Cu₆AuZn (P6̄m2) | r²SCAN | electrons per atom (filled shells, Cu 3d): 9.8 | band centre from the Fermi level (filled shells, Cu 3d): -2.92 eV | electrons per atom (filled shells, Au 5d): 9.7 | band centre from the Fermi level (filled shells, Au 5d): -5.27 eV | electrons per atom (filled shells, Zn 3d): 10 | band centre from the Fermi level (filled shells, Zn 3d): -7.58 eV
CePO4 (P21/c) | r2SCAN+U | electrons per atom (filled shells, Ce 5d): 1.1 | band centre from the valence band top (filled shells, Ce 5d): -5.61 eV | electrons per atom (filled shells, Ce 4f): 1.2 | band centre from the valence band top (filled shells, Ce 4f): -0.23 eV | electrons per atom (filled shells, P 3p): 1.0 | band centre from the valence band top (filled shells, P 3p): -7.26 eV
C₈H₈BrNO (P1̄) | r2SCAN+rVV10 | electrons per atom (filled shells, C 2p): 2.8 | band centre from the valence band top (filled shells, C 2p): -4.79 eV | electrons per atom (filled shells, H 1s): 0.6 | band centre from the valence band top (filled shells, H 1s): -5.53 eV | electrons per atom (filled shells, O 2p): 4.5 | band centre from the valence band top (filled shells, O 2p): -4.51 eV
Na₂UPuBr₈ (P2/m) | r2SCAN+U | electrons per atom (filled shells, Br 4p): 5.4 | band centre from the valence band top (filled shells, Br 4p): -3.24 eV